First-principles data

monoclinic SrCa$_{2}$Te$_{3}$ (space group C2/m), Immm order by HSE06 -> V/N 34.2 A^3/atom
orthorhombic Rh$_{3}$Pt$_{4}$ (space group Immm) by TM -> computed band gap E$_{g}$ 0.00 eV
TiWRuCo3 (space group R3m) by MACE-MPA-0 (machine-learned potential) -> formation enthalpy -0.09 eV atom⁻¹
Ti2SnSiO8 (space group Imm2) by SevenNet-0+D3(BJ) (machine-learned potential) -> isotropic shear modulus μ (Hill approximation) 100.7 GPa, Hill Young's modulus E$_{H}$ 262.1 GPa, ν$_{VRH}$ 0.301, longitudinal wave velocity of the polycrystalline aggregate 8.418 km s⁻¹, speed of sound (shear waves, polycrystal) 4.489 km s⁻¹, Debye temperature Θ$_{D}$ from the average sound velocity 687.1 K
trigonal Mg$_{2}$SnS$_{4}$ (space group P$\bar{3}$m1) by r²SCAN -> harmonic mean of the directional hole effective masses 0.733 m0, isotropic shear modulus μ (Hill approximation) 26.21 GPa, Hill Young's modulus E$_{H}$ 67.79 GPa, c$_{11}$ 82.52 GPa, c$_{12}$ 38.52 GPa
monoclinic SnS$_{2}$O$_{8}$ (space group C2/m), at 3 GPa by r2SCAN+rVV10 -> cell length a 9.412 Å, b 5.837 Å, cell parameter along the c axis 4.729 Å, crystal density 4.065 g/cm^3, mean nearest-neighbour (NN) spacing 1.524 Å, shortest O–neighbor distance in the first coordination shell 1.416 Å
tetragonal LiBiO$_{2}$ (space group P4/nmm) by LDA -> computed E$_{g}$^dir 0.768 eV
Sr3Cu2Fe2O5Se2 (space group I4/mmm) by HSE06 -> net magnetic moment μ 0.71 μ_B/atom